[HSE] lithium hydride (space group R-3m), manganese dopant on a lithium site (Mn_Li), under -2.4% of biaxial strain in the (111) plane, 1 in 27: theoretical E_LUMO − E_HOMO = 2.329 eV
[GGA-PBE] Mo2WN3 (space group P-6m2), (11-20) facet, 4.3 Å film (remark: doubtful: it includes the strain energy of another functional's geometry): surface energy σ = 1.97 J/m2
[r²SCAN] TaNbAl6 (space group C2/m), (010) surface, 3.8 Å film: theoretical band gap = 0.00 eV
[r²SCAN] ordered Hf0.25Zr0.75O2 (space group I-42m), neutral hydrogen interstitial (H_i), 24-atom cell, from the pure elements (remark: doubtful: it includes the strain energy of another functional's geometry): energy of formation = 3.17 eV
[GGA-PBE] WLi4O4 (space group I4/m), (101) facet, 5.9 Å film: IP = 3.68 eV
[GGA-PBEsol] PdCo, (11-20) thin film, about 8 Å thick: theoretical band gap = 0.00 eV
[HSE] SiSn (space group Pmm2): theoretical smallest valence-to-conduction band gap at the same k-point = 0.363 eV
[LDA (VWN)] PtNi7 (space group Fm-3m), gold dopant on a nickel site (Au_Ni) (next to 12 Ni), 14.3% Au: density of states N(E) averaged over approximately EF ± 0.4 eV = 1.576 states/eV per atom, spin polarization around the Fermi energy = -56.33 %, net spin magnetic moment per cell = 3.886 μ_B, largest local spin magnetic moment μ_spin = 0.612 μ_B
[r²SCAN] ordered Mg0.5Zn0.5O (space group P3m1), neutral magnesium vacancy defect (Vac_Mg) (site 1 of 3), 48-atom cell (remark: doubtful: the moment doesn't fit the electron count, so bands are partly filled on this k-mesh): net spin magnetic moment per cell = 1.841 μ_B, largest local spin magnetic moment μ_spin = 0.271 μ_B
[GGA-PBE] NiCoHfSi2 (space group I-4m2), (100) facet, 7.4 Å film: density of states N(E) averaged over approximately EF ± 0.2 eV = 0.751 states/eV per atom
[GGA-PBEsol] ordered Hg0.75Zn0.25Te (space group P-43m), aluminum dopant on a mercury site (Al_Hg), 8.33% Al: unit-cell edge length a = 6.401 Å, mean distance between the dopant and its 4 nearest neighbours = 2.667 Å, volume change per atom = -0.156 %
[r²SCAN] ordered Sn0.05Ge0.05Si0.9 (space group Cm): avg. distance from Ge to its 4 NNs = 2.382 Å, avg. distance from Sn to its 4 NNs = 2.514 Å
[GGA-PBEsol] ordered Hf0.5Ti0.5N (space group P-3m1), (10-10) facet, 7.9 Å film: mean distance to the closest neighbouring atom = 2.120 Å, film thickness (nucleus to nucleus) = 6.468 Å, min. internuclear distance = 2.053 Å
[SevenNet-l3i5 (machine-learned potential)] ordered Hf0.75Zr0.25O2 (space group I-42m), neutral zirconium-on-hafnium antisite defect (Zr_Hf) (site 2 of 2), 24-atom cell, from the pure elements: energy of formation = 0.61 eV
[r²SCAN] Si3Ge3N8 (space group C2): atomic volume = 10.4 Å³/atom
[r²SCAN] Al3NiFe2 (space group P-3m1): theoretical band gap = 0.00 eV
[optB88-vdW] TaNbC2 (space group P-6m2), O substituting for C (next to 3 Nb and 2 Ta), 6.25% O: density of states N(E) averaged over approximately EF ± 0.4 eV = 0.429 states/eV per atom
[GGA-PBE] CoFeTaSc (space group P4mm), (110) facet, 8.7 Å film: mean distance to the closest neighbouring atom = 2.527 Å, film thickness (nucleus to nucleus) = 6.954 Å, min. internuclear distance = 2.400 Å
[PET-OMat-S (machine-learned potential)] MnCdTe2 (space group P-3m1): Voigt–Reuss–Hill shear modulus = 10.31 GPa, VRH-averaged elastic modulus E = 28.85 GPa, elastic constant C11 = 64.95 GPa, elastic constant C12 = 38.62 GPa, elastic constant C13 = 37.61 GPa, elastic constant C33 = 69.47 GPa
[PBE+D3] Al3GaO6 (space group R-3) (remark: doubtful: it includes the strain energy of another functional's geometry): mixing energy relative to Al2O3 and Ga2O3 in the R-3 structure = -7.513 meV per atom
[rev-vdW-DF2] AgP2VSe6 (space group C2), free-standing 2D crystal, 1 layer (remark: doubtful: the cells may differ in a second way, such as a distortion that only some of them made, so their differences needn't come from the stated change): ΔEf = -0.17 eV/atom
[GGA-PBEsol] molybdenum diphosphide (space group Cmc2_1), (010) facet, 5.6 Å film: surface energy σ = 1.57 J/m2
[GGA-PBEsol] tantalum nitride (space group P-62m), (10-11) facet, 7.3 Å film: theoretical band gap = 0.00 eV; vs experiment: bulk TaN (ε, hexagonal, P-62m): band gap 0 eV (a metal, no gap)
[GGA-PBEsol] SnIn (space group C2/m): ΔEf = -0.01 eV/atom
[GGA-PBE] Cs4PbCl6 (space group R-3c): ΔEf = -1.81 eV/atom
[GGA-PBEsol] ordered In0.8Ga0.2As (space group R3m), (11-20) facet, 6.4 Å film: IP = 4.95 eV
[GGA-PBEsol] MoTaSe4, free-standing 2D crystal: theoretical band gap = 0.00 eV
[PBE+D3(BJ)] MoWSe2Te2 (space group Pm): mean interlayer distance = 6.739 Å
[DFT-LDA] Co6TaTi (space group P4/mmm), hafnium dopant on a tantalum site (Hf_Ta), 1 in 4: unit-cell edge length a = 3.536 Å, lattice parameter c = 7.045 Å, mean distance between the dopant and its 12 nearest neighbours = 2.540 Å, volume change per atom = 0.518 %
[GGA-PBE] CoCu (space group C2/m), (100) surface, 4.1 Å film: surface energy σ = 1.56 J/m2
[optB88-vdW] AlMg (space group R-3m), indium dopant on an aluminum site (In_Al), 1 in 16 (remark: doubtful: it includes the strain energy of another functional's geometry): substitution energy E_sub = -0.02 eV
[GGA-PBEsol] TaBaSbO6 (space group P312), (11-20) facet, 5.4 Å film: IP = 6.39 eV